Sr7MgRu8F48 [P1]
functional: DFT-r2SCAN
remark: the magnetic order is undecided
largest atomic moment: 1.15 μB
magnetisation: 0.05 T
lead of parallel spins over the best other order: 0.0 meV per magnetic atom

Cs2NiAs2 [Cmcm]
functional: DFT-r2SCAN
formation energy: -0.55 eV/atom

PtB26N27 [P1]
functional: r2SCAN+rVV10
largest atomic moment: 0.24 μB
magnetisation: 0.00 T
lead of parallel spins over the best other order: -7 meV per magnetic atom

MoPd4 [R-3m]
functional: r2SCAN+rVV10
density: 11.72 g/cm³
energy above competing phases: 72 meV/atom
cohesive energy: 4.78 eV/atom
states at Fermi level: 1.17 per eV per atom

L10 NiPt [P4/mmm], (101) surface
functional: RPBE
remark: on (101), next to Ni and Pt
energy of H2O's fragments side by side in RPBE: 0.30 eV

ScNi4In [F-43m]
functional: DFT-r2SCAN
net magnetic moment: 0.00 μB/atom

TmZr5 [P-62m]
functional: DFT-r2SCAN
remark: 4f moments left out
net magnetic moment: 0.00 μB/atom

Mg4GeSi [R-3m]
functional: DFT-HSE06
calculated least direct gap: 1.32 eV

Fe4Ni5Zn (110) surface [Pmmm]
functional: DFT-r2SCAN
adsorption energy of whole H2S in r2SCAN: -0.72 eV

SrAg2 [Imma]
functional: DFT-PBEsol
formation energy: -0.27 eV/atom

chalcopyrite BeSnP2, Ni(i) defect
functional: the study of a defect in HSE06 (in r2SCAN's lattice)
defect's donor level by HSE06, below the conduction-band bottom: 1.09 eV
defect's deepest level by HSE06, from the nearer band edge: 0.56 eV

Ag4Hg3Sn2Se9 (001) surface [P1]
functional: r2SCAN+rVV10
surface energy: 0.35 J/m2

Pd2SbTe [P-6m2]
functional: DFT-r2SCAN
calculated band gap: 0.00 eV

Nb3Al2N (111) surface [P4_132]
functional: DFT-r2SCAN
surface energy: 2.30 J/m2

Ni13Pd2 [P-1], Al(i) defect
functional: DFT-r2SCAN
binding energy of one added Al atom: 0.63 eV
voltage for one added Al atom: 0.21 V
volume that one added Al atom takes up: 15.3 Å³
change of the cell's net moment with one Al atom added: -1.44 μB

Hf2ZrP [Cmcm]
functional: DFT-r2SCAN
formation energy: -0.89 eV/atom